Simulation summary

We ran r2SCAN+SOC on the (100) face of Ir1 Mg1 P1 (space group Pnma) (thickness t = 6.4 Å) and found that its calculated Eg is 0.00 eV.